Computed values

We ran PBEsol on C substituting for N (next to 6 Zr) in HfZr3N4 (Pm-3m) (1 in 32) (remark: doubtful) and found that its substitution energy is 1.93 eV.